Simulation summary

zincblende GaP (#216), sulfur-vacancy pair (S_P–V_Ga), defect charge 0, total spin 1, approximate point group C3v by r²SCAN on HSE06 geometries (remark: such values missed their lab check; not corrected for spin contamination) → spin-spin dipolar zero-field splitting parameter D 828 MHz, magnitude of the zero-field splitting parameter E (spin-spin contribution only) 0.00 MHz
C (Fd-3m), Na on C's site, charge 0, spin 3/2, about Td symmetry by PBEsol on HSE06 geometries (remark: such values missed their lab check; not corrected for spin contamination; values under 150 MHz may be the supercell's) → spin-spin dipolar zero-field splitting parameter D 0.00 MHz, magnitude of the zero-field splitting parameter E (spin-spin contribution only) 0.00 MHz